First-principles data

When a surface Pd atom (bonded to 9 Pd, and to S of the adsorbate; 0.1 Å above the adsorbate-free surface's top heavy atom; one of 2 alike) beside intact adsorbed EtSH on bare Pd(111) (coverage 0.95 per nm²) is calculated with PBEsol ΔSCF on r2SCAN+rVV10 geometries (remark: its lab check passed, but had no case like this), the E_B(Pd 3d5/2) (E_F = 0, calibrated to one experimental line) is 335.31 eV and the ΔE_B(Pd 3d5/2) relative to the substrate line is 0.23 eV.